First-principles data

## Sr3Sc2S6 (I4/mmm)
PET-MAD-S 1.6 (machine-learned potential) results
ΔEf: -2.28 eV per atom

## Nb3W3C5 (Cm)
PBE results
ΔEf: -0.28 eV per atom

## Ti2CO6 (C222)
r2SCAN results
ΔEf: -2.48 eV per atom

## PtNiSi2 (Pmn21)
LDA results
remark: doubtful: it includes the strain energy of another functional's geometry
ΔEf: -0.60 eV per atom

## ZrTiGe2O8 (Immm)
MACE-MPA-0 (machine-learned potential) results
ΔEf: -2.51 eV per atom

## ordered AlP0.5Sb0.5 (Cm)
PBEsol results
remark: doubtful: it includes the strain energy of another functional's geometry
ΔEf: -0.32 eV per atom

## HfSi3O8 (Immm)
rev-vdW-DF2 results
remark: doubtful: it includes the strain energy of another functional's geometry
ΔEf: -2.92 eV per atom

## ordered Zn0.75Cd0.25Se (I-42m)
r²SCAN+D4 results
ΔEf: -0.61 eV per atom